Calculated properties

Q: What does r²SCAN give for Ba3Ca2Sr7 (Cmmm)?
A: The worst-axis ρ_0λ is 351 ×10⁻¹⁶ Ω m² and the spin polarization of the current is 9 %.